Computed values

At the HSE06 on r²SCAN geometries level, Li replacing Ga at an edge-type threading dislocation with an a-type Burgers vector in hexagonal GaN (gallium(III) nitride) (P6$_3$mc, No. 186) (Burgers vector 1/3⟨11-20⟩, line along [0001], glide plane (1-100), core structure: 8 ring, one defect per 10.4 Å of line) (remark: not checked against measurements) shows a most stable charge state (at the core, Fermi level at mid-gap) of -2 e, a most stable charge state (in the bulk, Fermi level at mid-gap) of -2 e, a transition level above the bulk valence band (0/-1, at the core) of 1.24 eV, a transition level above the bulk valence band (-1/-2, at the core) of 1.49 eV, a transition level above the bulk valence band (+1/0, in the bulk) of 0.03 eV and a transition level above the bulk valence band (0/-1, in the bulk) of 0.41 eV.

At the r²SCAN level, Ni diffusing by the vacancy mechanism in cubic OsAl (Pm$\bar{3}$m, No. 221) (substitutional on the Os site, paired with V_Os) shows a Bader charge of Ni (in the lowest state) of -1.01 e, a magnetic moment of Ni (in the lowest state) of 0 μB, a relaxation volume (in the lowest state) of -4.1 Å³, a shortest Ni-Al distance (in the lowest state) of 2.56 Å and a shortest Ni-Os distance (in the lowest state) of 2.96 Å.

At the HSE06 level, a pair made of interstitial F and Mg incorporated on the Si sublattice ($\mathrm{F_{i}}$–$\mathrm{Mg_{Si}}$) in 4H-silicon carbide (Si_h site, net magnetic moment 1 μB when the charge is -2 and 0 μB when it is -3) (remark: one charge is never the lowest (negative U); the pair isn't bound at some charges) shows a transition level above valence band (-2/-3) of 2.11 eV and a transition level below conduction band (-2/-3) of 1.03 eV.

At the HSE06 on r²SCAN geometries level, an O atom (bonded to 3 Ga; 2.64 Å from the defect) at an O vacancy (charge +2; the missing O was bonded to 3 Ga; nearest metals Ga at 1.8 Å, Ga at 1.9 Å, Ga at 2.6 Å, Ga at 3.2 Å and Ga at 3.3 Å) in amorphous Ga-Zn oxide (Ga:Zn = 5:1) (remark: such values missed their lab check; a learned potential made the glass; includes a lasting rearrangement of the glass) shows a quadrupole coupling C_Q of ¹⁷O of 5.90 MHz.

At the transition-state theory with Eckart tunneling on PBE0-D3(BJ)//ωB97X-D3(BJ) level, the reaction of SiHCl(CH$_3$)$_2$ with HCl to form SiHCl$_2$CH$_3$ and CH$_4$ in the gas phase (remark: the same calculation in ωB97M-V missed its lab check on rates) shows a log10 of the rate constant in cm³ molecule⁻¹ s⁻¹ (100 °C, high-pressure limit) of -33.1, a log10 of the rate constant in cm³ molecule⁻¹ s⁻¹ (200 °C, high-pressure limit) of -28.9, a log10 of the rate constant in cm³ molecule⁻¹ s⁻¹ (300 °C, high-pressure limit) of -26.2 and a log10 of the rate constant in cm³ molecule⁻¹ s⁻¹ (400 °C, high-pressure limit) of -24.2.

At the HSE06 on r²SCAN geometries level, an In atom (bonded to 6 O; 3.23 Å from the defect) at interstitial H (charge -1; as a hydroxyl; nearest metals Ga at 2.4 Å, Ga at 2.5 Å, Ga at 2.7 Å, Ga at 2.8 Å and In at 3.2 Å) in amorphous In-Ga oxide (In:Ga = 1:2) (remark: such values missed their lab check, which had only other elements; a learned potential made the glass; it may ionize in a larger cell; metals trap two of the electrons, and in HSE06 such forms are almost never as stable as charge +1) shows a quadrupole coupling C_Q of ¹¹⁵In of 152 MHz.

At the HSE06 level, Sn incorporated on the Zr sublattice ($\mathrm{Sn_{Zr}}$) in baddeleyite (zirconium oxide) (spin magnetic moments of 0 and 1 μB in charge states 0 and -1, respectively) (remark: one charge is never the lowest (negative U); such energies were too low in their lab check) shows a vertical photoionization energy (electron release from charge -1) of 1.95 eV.

At the PBEsol level, atomic fluorine adsorbed on the (111) surface of cubic Ir (iridium) (Fm$\bar{3}$m, No. 225) (non-reconstructed (332) vicinal, 12.5 Å terraces separated by close-packed type-B steps with triangular microfacets, F at the step in 1-fold coordination with edge Ir, F–F spacing 8.1 Å along the step) shows a height above the unrelaxed step edge of 1.61 Å, an offset from the unrelaxed step edge towards the lower terrace of 0.88 Å and a shortest F-Ir distance of 1.92 Å.

According to harmonic transition-state theory on RPBE//rev-vdW-DF2, the elementary step Si$_2$Cl$_6$* → SiCl$_2$SiCl$_3$* + Cl* on CoSi$_2$(111) (Si termination) with acac pre-adsorbed at 3.4 per nm² (1.49 nm² cell, acac: acetylacetonate) (remark: the surface itself rearranges; the layer rearranges into a lower form than its reference; the layer has a lower arrangement that the search missed; counts from the reactant's rearranged layer; the top may be too high, as its layer is in a higher form than the reactant's; the barrier may be too low, as DFT didn't follow the whole path; may be too fast, as any rise to the separated fragments isn't counted; the reactant is unbound in this method, so this means little) has a log10 of the forward rate constant in s⁻¹ (200 °C) of -6.8, a log10 of the forward rate constant in s⁻¹ (300 °C) of -3.4 and a log10 of the forward rate constant in s⁻¹ (400 °C) of -0.9.

According to PBEsol, diffusion of the pair of substitutional Cl and a vacancy on Al sites along the Σ5 (310)[001] symmetric tilt grain boundary in CsCl-type IrAl (remark: not checked against measurements) has a segregation energy from the same defect in bulk IrAl (negative if bound) of -2.25 eV.

According to r²SCAN, Hf-site K in amorphous Hf$_{41}$Si$_{11}$N$_{48}$ (averaged over sites) (remark: not checked against measurements; a learned potential made the glass; only 2 sites gave a value; sites were chosen for an easy hop of the host's atom) has a barrier to hop into a neighbouring Hf vacancy of 0.13 eV.

At the r²SCAN level, α-Ga2O3 (R-3c) with Ti on 1.56% of the Ga sites (6.5×10²⁰ cm⁻³) (periodic array of neutral dopants, at the undoped r2SCAN lattice, site symmetry 1, no spin-orbit coupling) (remark: not checked against measurements; another form is close in energy, and other methods may prefer it; dopant states pin the Fermi level, so the carrier count is an estimate) shows a magnetic moment per dopant of 1 μB, a magnetic moment on Ti of 0.87 μB and a magnetic moment on Ti's neighbors of -0.01 μB.